Calculated properties

bare (100) face of TiN, surface Ti atom (bonded to 5 N, and to N of the adsorbate; 0.1 Å below the adsorbate-free surface's top heavy atom; one of 2 alike) beside intact adsorbed N2H4, coverage 0.86 per nm² by RPBE ΔSCF on r2SCAN+rVV10 geometries (remark: its lab check passed, but had no case like this; the hole is probably overscreened in this small cell) → Ti 2p3/2 relative binding energy (substrate line set to zero) 0.10 eV
MeSH adsorbed on bare α-MoO3(010), coverage 0.77 per nm², intact by r2SCAN+rVV10 (remark: not checked against measurements; the gap nearly closes, so it's sensitive to the cell and method) → binding energy to the surface (negative if bound) -0.34 eV
a shorted capacitor of polar (Pca21) HfO2 (111) between Mo-ended MoN(0001) electrodes, 6 cation planes thick, NiAs-type MoN strained to fit the film, abrupt single-domain model, polarization counted from cubic fluorite by LDA on r2SCAN+rVV10 geometries (remark: the same calculation in HSE06 missed its lab check; the electrode is strained by up to 5.9%) → Φ_n (P pointing away from the interface) 1.36 eV, electron barrier Φ_e at the interface with positive bound polarization charge 1.26 eV, hole barrier height for polarization directed away from the interface 2.92 eV, hole barrier Φ_h at the interface with positive bound polarization charge 3.01 eV
epitaxial Al0.25Ga0.75N on GaN(0001) with no misfit strain relaxation, Al atom (bonded to 4 N at 1.90 to 1.91 Å; 3.4 Å from the defect's centre; 1.0 Å into the Al0.25Ga0.75N from the interface at the N face (000-1) of GaN) at interstitial H (charge +1; 0.2 Å into the GaN from the interface at the N face (000-1) of GaN) in a stack by r2SCAN ΔSCF on HSE06 geometries (remark: atoms' shifts narrowly missed their lab check; one small model of the interface; the alloy is an ordered stand-in; the frozen core made Al's shifts 12% off in test molecules) → Al 2p CLS vs. the mean BE in the defect-free Al0.25Ga0.75N interior 0.35 eV
amorphous SiO2 with 4.1 OH per nm², reaction [C4H9O3P]H* + Hf(NMe2)4 → [C4H9O3P]Hf(NMe2)3* + HNMe2 (Hf(NMe2)4 = tetrakis(dimethylamido)hafnium) at a full inhibitor layer of butylphosphonic acid (bound by BuPO3H2 + OH* → PC4H10O3* + H2O; 3.4 per nm²), 1.45 nm² cell by rev-vdW-DF2//r2SCAN+rVV10 (remark: not checked against measurements; a chelated product may be lower; one patch of a glass that a learned potential made; the slab has a lower form) → reaction energy from the separated reactants to the adsorbed products -2.08 eV, ΔE, separated reactants → separated products -1.67 eV
gas-phase dissociative ionization e⁻ + TaF5(SMe2) → TaF5⁺ + Me2S + 2 e⁻ by r2SCAN-D4//ωB97X-D3(BJ) (remark: not checked against measurements) → thermochemical threshold at 0 K 14.32 eV
Cl_Zr in free-standing monolayer β-ZrNCl by HSE06 (remark: the same atoms are lower as another defect; such values missed their lab check) → double acceptor level (−/2−) above E_v 2.98 eV, double acceptor level (−/2−) below E_c -0.09 eV, CTL (-1/-2) w.r.t. vacuum -4.45 eV
In-doped layered hexagonal Al0.67Sc0.33N (2.08% of cation sites, layers held flat), stress-free, one quasi-random Al31Sc16InN48 cell by PBEsol (remark: not checked against measurements) → total energy relative to the wurtzite structure 44.8 meV per formula unit
β-Si3N4(0001) with 6.0 × 10¹⁴ cm⁻² OH and 6.0 × 10¹⁴ cm⁻² NH, reaction MoF6 → MoF5* + F* (opening one of the surface's Si-N bonds), 1.50 nm² cell, gas at 10 Pa by transition-state theory on HSE06-D3(BJ)//r2SCAN+rVV10 (remark: r2SCAN+rVV10 missed its lab check on sticking probabilities; a lower path may exist; includes a surface proton's move; other bonds change too; the product can fall back, so it assumes a further step that takes 1 s; the slab has a lower form; with estimated vibrations) → log10(net TOF / s⁻¹) at 150 °C, without competing reactions -29.3, log10(net TOF / s⁻¹) at 250 °C, without competing reactions -23.8, log10(net TOF / s⁻¹) at 350 °C, without competing reactions -21.1, log10(net TOF / s⁻¹) at 450 °C, without competing reactions -20.0
gas-phase EI fragmentation pathway TiF(NH2) + e⁻ → [TiF]⁺ + NH2 + 2e⁻ by CCSD(T)//ωB97X-D3(BJ) (remark: not checked against measurements) → thermochemical threshold at 0 K 11.12 eV
amorphous indium gallium zinc oxide with an atomic ratio of In:Ga:Zn = 2:3:1, Zn atom (bonded to 4 O; 3.14 Å from the defect) at an O vacancy holding two H (charge 0; as two H on metals; the missing O was bonded to 1 In and 2 Ga; nearest metals Ga at 1.8 Å, In at 2.1 Å, Ga at 2.5 Å, Zn at 3.3 Å and Ga at 3.4 Å) by r²SCAN (remark: such values missed their lab check; a learned potential made the glass) → zinc-67 quadrupolar coupling C_Q 16.0 MHz, η_Q 0.72
amorphous InGaZnO4 of low density (5.53 g/cm³), O atom (bonded to 2 In and 1 Zn at 1.93 to 2.11 Å), defect-free, quenched sample 3 by r2SCAN with semicore states (remark: such values missed their lab check; a learned potential made the glass) → ¹⁷O quadrupole coupling constant (C_Q) 5.21 MHz